Calculated properties

Task: estimate the DFT-HSE06 result for ScInGa₂Se₆ in Imm2, orthorhombic.
Answer: formation energy -0.83 eV per atom

Q: What does DFT (LDA) give for CaLa₂HfO₆ in P-6m2, hexagonal?
A: The formation energy is -3.50 eV per atom.

Task: estimate the MACE-MPA-0 (machine-learned potential) result for MgSnP2O8 in C2/m.
Answer: formation energy -2.39 eV per atom

Q: What does PET-OMat-S (machine-learned potential) give for NaCuCoTeSe in P3m1?
A: The formation energy is -0.30 eV per atom.

Q: What does rev-vdW-DF2 give for Y2GeBr2 in P-3m1?
A: The formation energy is -1.67 eV per atom.

Q: What does optB86b-vdW give for Sc₅Ir₄Pd in P4/mmm, tetragonal (remark: doubtful: it includes the strain energy of another functional's geometry)?
A: The formation energy is -1.05 eV per atom.

Task: estimate the DFT-r2SCAN result for MgCu4P2 in P42/mnm.
Answer: formation energy -0.26 eV per atom

Q: What does DFT-PBEsol give for SnPb₃S₂SeTe in I4mm, tetragonal?
A: The formation energy is -0.44 eV per atom.

Task: estimate the AM05 result for Ag₂F₃ in P4/mmm, tetragonal (remark: doubtful: it includes the strain energy of another functional's geometry).
Answer: formation energy -0.92 eV per atom

Q: What does DFT (LDA) give for InGaAl₂P₄ in R3m, rhombohedral (remark: doubtful: it includes the strain energy of another functional's geometry)?
A: The formation energy is -0.43 eV per atom.

Q: What does DFT-HSE06 give for Pd₂AgSn in P4/mmm, tetragonal (remark: doubtful: it includes the strain energy of another functional's geometry)?
A: The formation energy is -0.47 eV per atom.

Q: What does MACE-MPA-0 (machine-learned potential) give for Ti2NbMoSi4 in Pmmm?
A: The formation energy is -0.41 eV per atom.

Q: What does DFT-r2SCAN give for Ba₂Zn₂PBiO in Cm, monoclinic?
A: The formation energy is -1.24 eV per atom.

Q: What does DFT (LDA) give for RbAlS2 in C2/c?
A: The formation energy is -1.40 eV per atom.

Task: estimate the AM05 result for AgCu₄In₃ in P3m1, trigonal (remark: doubtful: it includes the strain energy of another functional's geometry).
Answer: formation energy 0.22 eV per atom

Q: What does DFT (LDA) give for titanium(IV) selenide in P6₃/mmc, hexagonal?
A: The formation energy is -1.02 eV per atom.